DFT results

compound; symmetry; method; remark; result
AuCuCl6; R-3; PBEsol; -; average volume per atom 21.8 Å3/atom
lanthanum indium copper silicide La2InCuSi2; P-6m2; MACE-MPA-0 (machine-learned potential); without LO-TO splitting; highest phonon wavenumber at q = 0 (without LO–TO splitting) 354 cm^-1